DFT results

With r²SCAN, we obtain for planar-constrained hexagonal h-AlN with 8.33% of the cations replaced by Gd (+3% biaxial strain relative to the wurtzite phase's (0001) plane, one Al44Gd4N48 SQS cell) (remark: not checked against measurements) a ΔE vs. wurtzite film of 233.6 meV per formula unit.

Calculations on layered hexagonal (held flat) GaN with B on 16.7% of the cation sites (clamped to the wurtzite phase's (0001) plane at +3% biaxial strain, one quasi-random Ga40B8N48 cell) with LDA (remark: not checked against measurements) yield a ΔE vs. wurtzite film of 379.4 meV per formula unit.

With r²SCAN, we obtain for planar-constrained hexagonal h-GaN with 33.3% of the cations replaced by In (+1% biaxial strain relative to the wurtzite phase's (0001) plane, one Ga32In16N48 SQS cell) (remark: not checked against measurements) a ΔE vs. wurtzite film of 465.7 meV per formula unit.

With HSE06 on r²SCAN+rVV10 geometries, we obtain for layered hexagonal (held flat) GaN with B on 4.17% of the cation sites (clamped to the wurtzite phase's (0001) plane at -3% biaxial strain, one quasi-random Ga46B2N48 cell) (remark: not checked against measurements) a ΔE vs. wurtzite film of 615.7 meV per formula unit.

Calculations on planar-constrained hexagonal h-Al0.75Sc0.25N with 8.33% of the cations replaced by Y (+2% biaxial strain relative to the wurtzite phase's (0001) plane, one Al32Sc12Y4N48 SQS cell) with r²SCAN+rVV10 (remark: not checked against measurements) yield a ΔE vs. wurtzite film of 159.4 meV per formula unit.

Calculations on planar-constrained hexagonal h-Al0.75Sc0.25N with 16.7% of the cations replaced by Ga (-3% biaxial strain relative to the wurtzite phase's (0001) plane, one Al28Sc12Ga8N48 SQS cell) with r²SCAN (remark: not checked against measurements) yield a ΔE vs. wurtzite film of 569.0 meV per formula unit.

With r²SCAN, we obtain for layered hexagonal (held flat) GaN with Sc on 41.7% of the cation sites (clamped to the wurtzite phase's (0001) plane at -3% biaxial strain, one quasi-random Ga28Sc20N48 cell) (remark: not checked against measurements) a ΔE vs. wurtzite film of 459.0 meV per formula unit.

With HSE06 on r²SCAN+rVV10 geometries, we obtain for layered hexagonal (held flat) ZnO with Mg on 16.7% of the cation sites (clamped to the wurtzite phase's (0001) plane at +1% biaxial strain, one quasi-random Zn40Mg8O48 cell) (remark: not checked against measurements) a ΔE vs. wurtzite film of 210.1 meV per formula unit.

Calculations on planar-constrained hexagonal h-AlN with 16.7% of the cations replaced by Lu (+1% biaxial strain relative to the wurtzite phase's (0001) plane, one Al40Lu8N48 SQS cell) with r²SCAN (remark: not checked against measurements) yield a ΔE vs. wurtzite film of 319.7 meV per formula unit.

With r²SCAN+rVV10, we obtain for planar-constrained hexagonal h-GaN with 8.33% of the cations replaced by Y (-3% biaxial strain relative to the wurtzite phase's (0001) plane, one Ga44Y4N48 SQS cell) (remark: not checked against measurements) a ΔE vs. wurtzite film of 618.2 meV per formula unit.

With r²SCAN, we obtain for planar-constrained hexagonal h-AlN with 33.3% of the cations replaced by Lu (0% biaxial strain relative to the wurtzite phase's (0001) plane, one Al32Lu16N48 SQS cell) (remark: not checked against measurements) a ΔE vs. wurtzite film of 324.4 meV per formula unit.

Calculations on planar-constrained hexagonal h-GaN with 16.7% of the cations replaced by Y (+3% biaxial strain relative to the wurtzite phase's (0001) plane, one Ga40Y8N48 SQS cell) with r²SCAN+rVV10 (remark: not checked against measurements) yield a ΔE vs. wurtzite film of 321.4 meV per formula unit.